Calculated properties

At the DFT-r2SCAN level, perovskite InCrO$_{3}$ shows a maximum altermagnetic spin splitting of 0.07 eV, an average altermagnetic (AM) splitting of opposite-spin bands of 0.014 eV and a stabilization energy of the best altermagnetic state over the best non-altermagnetic state of 3.4 meV per magnetic atom.